First-principles data

1. ScAgCr2O8 (I-4m2): DFT-PBEsol volume 12 A^3/atom
2. Y₃PdAg₂ (No. 164): DFT-PBEsol volume 22 A^3/atom